Calculated properties

Task: estimate the BEEF-vdW result for a neutral Nb vacancy (site 2 of 2) in HfTaNbN3 in P3m1 (48-atom cell).
Answer: DOS within ~0.4 eV of EF 0.312 states/eV per atom

Q: What does PBEsol give for a neutral H interstitial in Pd2SnTe3Se3 in Cm (27-atom cell)?
A: The DOS within ~0.4 eV of EF is 0.447 states/eV per atom.

Q: What does MS-B86bl give for InBSb2 in P3m1?
A: The DOS within ~0.4 eV of EF is 0.260 states/eV per atom.

Q: What does HISS give for a neutral copper monovacancy (V_Cu) (site 1 of 2) in Cu3AlTe4 in I-42m (supercell of 32 atoms)?
A: The DOS within ~0.4 eV of EF is 0.519 states/eV per atom.

Q: What does SOGGA give for SrCa3AgPd3 in Pmm2?
A: The DOS within ~0.4 eV of EF is 0.375 states/eV per atom.

Task: estimate the HSE12 result for tantalum at the yttrium position (Ta_Y) in YNiGe in Pnma (1 of 8 replaced).
Answer: DOS within ~0.4 eV of EF 0.313 states/eV per atom

Q: What does HISS give for P substituting for O (next to 2 Ta) in Ba2TaRuO6 in P4/mmm (1 in 24)?
A: The DOS within ~0.4 eV of EF is 0.097 states/eV per atom, the spin polarization around the Fermi energy is -77.73 %, the total magnetic moment per cell is 5 μB and the maximum spin magnetic moment on a single atom is 0.864 μB.

Task: estimate the vdW-DF-cx result for a neutral titanium monovacancy (V_Ti) (site 2 of 2) in NbTi2Mo2S10 in Cm (supercell of 30 atoms) (remark: doubtful: the cell, or its vacuum, may be too small for this result).
Answer: DOS within ~0.4 eV of EF 0.459 states/eV per atom

Q: What does r2SCAN give for a neutral gold monovacancy (V_Au) in Ni4AuGa3 in P4/mmm (supercell of 32 atoms)?
A: The DOS within ~0.4 eV of EF is 0.494 states/eV per atom.

Q: What does OFR2 give for TiNbN2 in P2/m?
A: The DOS within ~0.4 eV of EF is 0.442 states/eV per atom.

Task: estimate the HSE06 result for RhCoCuAl3 in C2.
Answer: DOS within ~0.4 eV of EF 0.328 states/eV per atom

Task: estimate the TM result for Ca2Pt4AgGa3 in P-4m2.
Answer: DOS within ~0.4 eV of EF 0.365 states/eV per atom

Q: What does PBEsol give for neutral interstitial hafnium (Hf_i) in HfNi2Si3 in C2/m (supercell of 48 atoms)?
A: The DOS within ~0.4 eV of EF is 0.431 states/eV per atom.

Task: estimate the PBEsol result for Hf6Zn4InPb in I4/mmm.
Answer: DOS within ~0.4 eV of EF 0.730 states/eV per atom, polycrystalline shear modulus in the Voigt-Reuss-Hill approximation 48.36 GPa, Young's modulus (Voigt–Reuss–Hill average) 126.7 GPa, maximum zone-centre phonon frequency ω_max of the modelled cell 189.1 1/cm, mixing enthalpy with respect to P4/mmm Hf3Zn2In and P4/mmm Hf3Zn2Pb 0.146 meV/atom and Poisson's ratio from the Hill-averaged bulk and shear moduli 0.309

Task: estimate the r2SCAN result for ZrMoSi in Pnma.
Answer: DOS within ~0.4 eV of EF 0.436 states/eV per atom

Q: What does PBEsol give for V13Pd3 in Amm2?
A: The DOS within ~0.4 eV of EF is 1.019 states/eV per atom.

Q: What does SOGGA give for Sc5Ge2Te2 in Cmce?
A: The DOS within ~0.4 eV of EF is 0.815 states/eV per atom.

Task: estimate the LDA result for AgNbSe3 in Cmcm.
Answer: DOS within ~0.4 eV of EF 0.173 states/eV per atom

Q: What does BLYP give for tungsten at the titanium position (W_Ti) in TiCuAl6 in P4/mmm (1 of 4 replaced)?
A: The DOS within ~0.4 eV of EF is 0.514 states/eV per atom.

Task: estimate the optB88-vdW result for lutetium at the yttrium position (Lu_Y) (next to 2 Sb, 1 Sn and 3 Te) in Y8SnSb3Te4 in R-3m (with 12.5% lutetium).
Answer: DOS within ~0.4 eV of EF 0.364 states/eV per atom

Q: What does TPSS give for the neutral oxygen interstitial (O_i) in Hf5Si4 in P-31m (supercell of 54 atoms)?
A: The DOS within ~0.4 eV of EF is 0.441 states/eV per atom.

Task: estimate the PBEsol result for In4Ga2As3Sb3 in Pm.
Answer: DOS within ~0.4 eV of EF 0.077 states/eV per atom

Task: estimate the N12 result for Hf4InC2Te in Amm2.
Answer: DOS within ~0.4 eV of EF 0.255 states/eV per atom

Task: estimate the r2SCAN+SOC result for ZrAgZn2 in P4/mmm.
Answer: DOS within ~0.4 eV of EF 0.523 states/eV per atom